Ni2CuAl (#139), (001) in-plane biaxial strain of -0.5% / r²SCAN (remark: without LO-TO splitting) / top optical phonon: 337 cm-1
VCo3Al2 (#123), under uniaxial strain of +2.4% in the [001] direction / r²SCAN / net moment: 0.39 μB/atom
ScAgSe2 (#164), under 3 GPa / PBEsol / lattice constant a: 3.807 Å / lattice constant c: 6.394 Å / density: 6.430 g/cm³ / mean distance to the nearest neighbour: 2.699 Å / shortest distance from Ag to its first shell of neighbours: 2.757 Å / longest distance from Ag to its first shell of neighbours: 2.757 Å; vs experiment: ScAgSe2 (orthorhombic, AgErSe2 type, P212121) at ambient pressure: density = 5.33 g/cm³ (X-ray density)
MgTlO6I (P312) / PBEsol (remark: doubtful) / hole mass (harmonic mean over directions): 3.586 m_e
Sc2MnAgC (P4/mmm), +1% uniaxial strain along [001] / PBEsol+DMFT / largest lasting moment of a d shell in the paramagnet: 2.661 μB / largest instantaneous moment of a d shell: 3.043 μB
Au3Zn2Al (#65) / r²SCAN+D3(BJ)-ATM+SOC / energy of formation: -0.26 eV/atom
ordered BeCd0.5Hg0.5Te2 (#82) / HSE06 / calculated band gap: 1.99 eV
Ba3As2P4N8O6 (#2) / HSE06 / volume: 13.8 Å³/atom
BaMgSbF (#129) / r²SCAN / static permittivity: 14.2
MgZn5TeSSe4 (#8) / r²SCAN0 / calculated band gap: 2.85 eV
Ge2Sn4SiC (#38) / HSE06 / energy of formation: 0.45 eV/atom
Lu2HfO5 (#15) / PBEsol / volume: 13.4 Å³/atom